Computed values

Calculations on the gas-phase ion-pair formation e⁻ + InMeBr → InMe⁺ + Br⁻ + e⁻ with ωB97M-V//ωB97X-D3(BJ) (remark: not checked against measurements) yield a thermochemical reaction threshold ΔE(0 K) of 6.37 eV.
Calculations on HCO* -> CH* + O* on PtSi(011) with Si termination, in the b < a < c setting with harmonic transition-state theory on optB88-vdW//rev-vdW-DF2 (remark: the same calculation in rev-vdW-DF2 missed its lab check on barriers) yield a decadic logarithm of the forward rate coefficient in s⁻¹ at 200 °C of 1.1, a decadic logarithm of the forward rate coefficient in s⁻¹ at 300 °C of 3.3 and a decadic logarithm of the forward rate coefficient in s⁻¹ at 400 °C of 4.9.
Calculations on the gas-phase reaction WBr5 + SiH4 → WHBr4 + SiH3Br with ωB97M-V//PBE0-D3(BJ) (remark: not checked against measurements; spin-orbit coupling is treated only roughly) yield a one-step activation enthalpy at 298 K relative to the separated reactants of 54.6 kJ/mol, a one-step Gibbs free energy barrier at 298 K and 1 bar relative to the separated reactants of 97 kJ/mol, a one-step Gibbs free energy barrier at 500 K and 1 bar relative to the separated reactants of 127 kJ/mol and a one-step Gibbs free energy barrier at 700 K and 1 bar relative to the separated reactants of 156 kJ/mol.
With ωB97M-V//r2SCAN+rVV10, we obtain for SiH3(NMe2) adsorbed on Ge(100)-(2×1), with one OH and one H on each dimer, and every OH on the same side of the row (coverage 0.78 per nm², intact) (remark: not checked against measurements; at best metastable, as a reacted form is lower in r2SCAN+rVV10) an adsorption energy, defined as E(adsorbate/surface) − E(surface) − E(free adsorbate) of -0.62 eV.